Sn6As7P (space group C2) (temperature: 300) was studied in r²SCAN+rVV10, where its lattice thermal conductivity along c at 300 K by the Boltzmann equation in r2SCAN equals 7.12 W/(m K).
copper tantalum telluride (Cu$_3$TaTe$_4$) (space group #215) (temperature: 900, bands: hse06, doping: 19) was studied in r²SCAN's bands fitted to HSE06's (with spin-orbit coupling), where its band gap of the bands used, in HSE06 with spin-orbit coupling, negative for an overlap equals 1.65 eV.
Within r²SCAN+rVV10, SnCo$_2$Zr$_2$Te (space group #26) is found to have a bulk modulus of 127 GPa.
Within r²SCAN+U, CaMn2O3 (space group P-3m1) is found to have a volume of 11.8 Å³ per atom.